First-principles data

formula	symmetry	system	method	remark	electron band mass [m₀]
SnZnO2	P4mm	at 6 GPa	rVV10	doubtful	0.46
Fe3RuC4	R3	-1.5% equibiaxial strain in (11-20)	LDA	doubtful: the gap is so narrow that the bands may be inverted	1.34
KLuTi2O6	Amm2	-	PBEsol	-	1.82
ordered GaTe0.25Se0.75	P3m1	+2.4% strain along [11-20], no Poisson relaxation	PBE+D3(BJ)	-	0.07
CdCl2	R-3m	-	revPBE+D3(BJ)	-	0.37
ordered Ga0.5Al0.5P	P3m1	uniaxial [0001] strain of +0.8%	PBE	-	0.29
AlInGa2Zn2O8	Pm	-	LDA	-	0.22
ordered Hf0.5Zr0.5O2	Pc	+1.6% equibiaxial strain in (001), other strain components zero	r2SCAN	-	2.12
HfSiC2	P3m1	-	LDA	-	0.59
Hf2ZrTiO8	P-42m	-	LDA	doubtful	1.89
Zn2SnMgO4	C2/m	-	revPBE+U	-	0.69
ordered Sn0.5Si0.5O2	P2_1/c	uniaxial [100] strain of +2%	LDA	-	0.30
Hf2PbBaO6	P4/mmm	+0.75% equibiaxial strain in (110)	PBEsol	doubtful	0.83
SnO	Cmce	-	r2SCAN+rVV10	-	0.31
Sn2Sc2Se5	Cm	-	PBE	-	0.89
Al2Si2O7	Fd-3m	at 6 gigapascals	PBEsol	-	0.37
PtK2C2	P-3m1	-	PBE	-	0.26
Pb3S2Se	I4/mmm	-	WC	-	0.13
GaInCu2O4	P-3m1	-	r2SCAN	-	0.48
AgLi5O2S	P4/mmm	uniaxial [100] strain of -1.5%	PBEsol	doubtful	0.77
W2ZnMgO8	P2	-	PBEsol	-	1.71
ordered Ge0.75Si0.25O2	P2	-	GLLB-SC	-	0.32
AlSc2N3	C2/c	-	PBEsol	doubtful	0.29
SbFeO2F2	C2/c	-1% biaxial strain in the (100) plane	LDA	doubtful	5.87
CdF2	-	2D sheet, +0.8% uniaxial strain along the shortest lattice vector	RPBE	-	0.58
GeSiO4	P2	-1.5% uniaxial strain along [001], other dimensions held	r2SCAN	-	0.50
AgLuPF	R3m	-	MS2	-	1.09
orthorhombic Ta3N5	-	-2.4% equibiaxial strain in (001)	PBE	-	0.37
MoMgO4	Cmcm	-	PBEsol+U	doubtful	3.11
Sn2ZnCdO6	R3	R3 configuration, 54% heteroatomic pairs	PBE	-	0.17
Cu2CsF3	Cmcm	-	PBEsol	-	1.39
TiSi3C4	P3m1	-	PBEsol	-	0.44